Calculated properties

DFT (PBEsol) gives intermetallic Au$_3$CuGa$_2$ (Pmmn, no. 59) a near-Fermi-level density of states (DOS, window half-width ≈ 0.4 eV) of 0.321 states/eV per atom.
hybrid DFT (HSE06) predicts that a neutral Al vacancy (next to 6 Al, 7 Cu and 1 Ti) in TiCu7Al5 (C2) (26-atom cell, from the pure elements) (remark: doubtful: it includes the strain energy of another functional's geometry) has a ΔE$_f$ of 2.18 eV.
HSE12s predicts that intermetallic HfPd$_6$Ag (P4/mmm, no. 123) has a near-Fermi-level density of states (DOS, window half-width ≈ 0.4 eV) of 0.470 states/eV per atom.
hybrid DFT (HSE06) predicts that Al$_3$N$_2$As (Cmc2$_1$, no. 36) has a theoretical band gap E$_g$ of 2.81 eV.
HSEsol gives Sn$_2$GeSiO$_8$ (Imm2, no. 44) a theoretical min. direct gap of 3.708 eV and a hole eff. mass (directional harmonic avg.) of 1.346 m_0.
DFT-LDA gives a Ge substitutional on P in copper thiophosphate (I$\bar{4}$2m, no. 121) (substituted fraction x = 1/4) a theoretical widest band gap in the vicinity of the Fermi level of 0.859 eV and a theoretical energy separation between the highest filled and lowest empty states of 0.000 eV.
HSE06+D3(BJ) predicts that the titanium tin sulfide TiSnS$_4$ (P3m1, no. 156) has a theoretical widest band gap in the vicinity of the Fermi level of 1.187 eV and a theoretical energy separation between the highest filled and lowest empty states of 1.187 eV.
DFT (r2SCAN) gives a Bi substitutional on Si in cobalt hafnium silicide Co$_2$HfSi$_2$ (I4/mmm, no. 139) (10% Bi doping) a near-Fermi-level density of states (DOS, window half-width ≈ 0.4 eV) of 0.545 states/eV per atom.
hybrid DFT (HSE06) gives the barium strontium copper oxide BaSrCu$_6$O$_8$ (Immm, no. 71) (remark: doubtful) a theoretical band gap E$_g$ of 2.65 eV.
DFT (r2SCAN) predicts that a vanadium substitutional on Ag in wurtz-stannite Ag$_2$CdGeS$_4$ (substituted fraction x = 1/8) has a cell spin magnetic moment of 3.926 Bohr magnetons and a largest atomic spin magnetic moment of 2.606 Bohr magnetons.
In the lab, undoped TeI (β, C2/m) shows a band gap of 0.78 eV (single crystal, thermal gap from conductivity, electrical conductivity vs temperature). DD-r2SCANH gives a neutral vacancy on the Te sublattice (5-fold site) in β-tellurium monoiodide (simulation box of 24 atoms) a theoretical widest band gap in the vicinity of the Fermi level of 0.758 eV.
PBEsol+DMFT predicts that a Fe substitutional on Al (11-fold site) in intermetallic Cu$_2$Al$_3$ (P$\bar{3}$m1, no. 164) (substituted fraction x = 1/18) has a highest long-lived on-site d-electron moment in the paramagnetic (PM) phase of 1.658 Bohr magnetons and a largest instantaneous d-electron local moment of 2.154 Bohr magnetons.
WC predicts that rutile tungsten dioxide (P4$_2$/mnm, no. 136) has a near-Fermi-level density of states (DOS, window half-width ≈ 0.4 eV) of 0.284 states/eV per atom.
DFT (PBEsol) gives a neutral Ga vacancy (site 5 of 6) in Ga6N2PAs3 (P1) (24-atom cell) a near-Fermi-level density of states (DOS, window half-width ≈ 0.4 eV) of 0.247 states/eV per atom.
hybrid DFT (HSE06) predicts that Pb$_4$Sn$_2$Te$_5$Se (C2/m, no. 12) has a theoretical band gap E$_g$ of 0.66 eV.
MACE-MPA-0 (machine-learned potential) predicts that HfNb2IrO8 (Cmmm) has an atomic volume of 12.1 Å³/atom.
hybrid DFT (HSE06) gives a (11$\bar{2}$0)-oriented surface of hafnium zirconium boride HfZrB$_4$ (P6/mmm, no. 191) (7.9 Å slab) a workfunction of 4.17 eV.
DFT (r2SCAN) gives the cobalt nickel boride Co$_3$NiB$_4$ (Cm, no. 8) an average bond length from Co to its 7 closest atoms of 2.105 Å and an average bond length from Ni to its 7 closest atoms of 2.126 Å.
DFT (PBEsol) predicts that the nickel copper silicide NiCu$_2$Si (Fmmm, no. 69) has an atomic volume of 11.1 Å³/atom.
mBEEF gives a Cr substitutional on vanadium in A15 trivanadium silicide (16.7% Cr doping) a near-Fermi-level density of states (DOS, window half-width ≈ 0.4 eV) of 1.086 states/eV per atom.
DFT (PBEsol) predicts that Mn$_4$Co$_2$SiGe (P$\bar{4}$m2, no. 115) has an atomic volume of 11.0 Å³/atom.
DFT (PBEsol) gives a Rh substitutional on Pb in galena (lead sulfide) (substituted fraction x = 1/16) (remark: doubtful) a substitution energy of 2.32 eV.
DFT (r2SCAN) predicts that a Ge substitutional on Cd in stannite copper cadmium tin sulfide (I$\bar{4}$2m, no. 121) (substituted fraction x = 1/4) has a strong-absorption onset (α = 10 μm⁻¹) of 1.481 eV, an optical reflectivity at a wavelength of 589 nm of 25.11 %, a RI at 589 nm of 2.799, an optical extinction coefficient at a wavelength of 589 nm of 0.720, a RI at 193 nm of 2.230 and an optical extinction coefficient at a wavelength of 193 nm of 1.861.
MS0 gives the titanium chromium nitride Ti$_3$CrN$_4$ (Cmmm, no. 65) a theoretical band gap E$_g$ of 0.00 eV.
In the lab, SrS (Fm-3m) shows an electronic permittivity of 4.4 (rock-salt) and a refractive index of 2.107 (at 589 nm, 298 K). DFT (PBEsol) predicts that rock-salt strontium sulfide has an average electronic part of the relative permittivity of 4.869, a long-wavelength refractive index n$_∞$ averaged over polarisation directions of 2.207 and a refractive index difference n$_e$ − n$_o$ of 0.000.
DFT (r2SCAN) predicts that La2Ag3Zn4In (P-4m2) has a near-Fermi-level density of states (DOS, window half-width ≈ 0.4 eV) of 0.650 states/eV per atom.
DFT (PBEsol) gives neutral F at an interstitial site in Sn$_4$GeSi$_3$ (Amm2, no. 38) (simulation box of 32 atoms) a theoretical energy separation between the highest filled and lowest empty states of 0.000 eV.
hybrid DFT (HSE06) gives a Pd substitutional on Au in intermetallic Ca$_2$AuAg (Fm$\bar{3}$m, no. 225) (substituted fraction x = 1/8) a substitution energy of -0.06 eV.
DFT (PBEsol) predicts that a (110)-oriented surface of chromium tantalum carbide CrTaC$_2$ (P4/mmm, no. 123) (10.8 Å slab) (remark: doubtful) has a net spin moment of 0.24 Bohr magnetons per atom.
hybrid DFT (HSE06) gives intermetallic RuNi$_2$Cu$_3$ (Pm, no. 6) a near-Fermi-level density of states (DOS, window half-width ≈ 0.4 eV) of 0.529 states/eV per atom.
DFT (PBEsol) predicts that a slab cut parallel to the (110) plane of intermetallic LaY$_3$In$_2$ (approximately 9 Å in thickness, {10-10}-oriented with respect to the parent hexagonal axes) has a cell length a of 6.662 Å, a b lattice parameter of 10.85 Å, an average nearest-neighbour interatomic distance of 3.080 Å and an out-of-plane distance between the outermost atoms of 7.664 Å.
DFT (r2SCAN) gives BaAgCuSb2 (P4/nmm) a cell length a of 4.772 Å, a c of 11.08 Å, a density of 7.272 g/cm3, an average nearest-neighbour interatomic distance of 2.883 Å and a minimum interatomic distance of 2.628 Å.